First-principles data

formula	space group	theory	remark	result
Co8FeRu5Ni2	I-42m	SevenNet-l3i5 (machine-learned potential)	-	maximum zone-centre vibrational frequency of the computational cell 302.8 cm⁻¹; ΔE_mix vs. P-4m2 Co4Fe3Ni and P-4m2 Co4Ru3Ni -3.541 meV/atom
ZnGaAlO4	Imma	PBEsol	-	maximum zone-centre vibrational frequency of the computational cell 715.0 cm⁻¹
Lu4Te3SO3	C2	MACE-MPA-0 (machine-learned potential)	-	maximum zone-centre vibrational frequency of the computational cell 486.1 cm⁻¹
Sr2Zn2BiAsF2	Imma	SevenNet-0 (machine-learned potential)	-	maximum zone-centre vibrational frequency of the computational cell 261.2 cm⁻¹
K2TlPO4	I-42m	PBEsol	-	maximum zone-centre vibrational frequency of the computational cell 954.4 cm⁻¹
TiTa5Ge3	R3	PET-OMat-S (machine-learned potential)	-	maximum zone-centre vibrational frequency of the computational cell 267.7 cm⁻¹
Co4Ag4Cu3Ru	Cm	MACE-MPA-0 (machine-learned potential)	-	maximum zone-centre vibrational frequency of the computational cell 234.8 cm⁻¹
CuAg3O4	Fmmm	HSE06	doubtful: it relaxed to a cell whose proportions differ from the given one's by over 8%	maximum zone-centre vibrational frequency of the computational cell 639.8 cm⁻¹; ΔE_mix vs. P42/mmc AgO and P42/mmc CuO -88.29 meV/atom
SrAl6	P4/mmm	MACE-MPA-0 (machine-learned potential)	-	maximum zone-centre vibrational frequency of the computational cell 356.5 cm⁻¹
Ba3SrAu8Al4Sn4	I4mm	MACE-MPA-0 (machine-learned potential)	-	maximum zone-centre vibrational frequency of the computational cell 254.0 cm⁻¹; ΔE_mix vs. P4/nmm BaAu2AlSn and P4/nmm SrAu2AlSn 0.515 meV/atom
BeHg3Te2S2	Amm2	PET-OMat-S (machine-learned potential)	-	maximum zone-centre vibrational frequency of the computational cell 417.1 cm⁻¹
In8Se3S	Cm	PET-MAD-S 1.6 (machine-learned potential)	-	maximum zone-centre vibrational frequency of the computational cell 170.5 cm⁻¹; ΔE_mix vs. Cmcm In2Se and Cmcm In2S 2.526 meV/atom
BaSr3Sn2O8	Amm2	SevenNet-0 (machine-learned potential)	-	maximum zone-centre vibrational frequency of the computational cell 724.0 cm⁻¹
NdPdPb2	Cmcm	PET-OMat-S (machine-learned potential)	-	maximum zone-centre vibrational frequency of the computational cell 180.4 cm⁻¹
InGaAlTe4	I-4	PET-OMAD-S (machine-learned potential)	-	maximum zone-centre vibrational frequency of the computational cell 326.2 cm⁻¹
Mg2Hg3Te3SSe	C222_1	PET-OMAD-S+D3(BJ) (machine-learned potential)	-	maximum zone-centre vibrational frequency of the computational cell 297.4 cm⁻¹; ΔE_mix vs. I-4m2 Mg2Hg3S4Se and I-4m2 Mg2Hg3Te4Se 35.23 meV/atom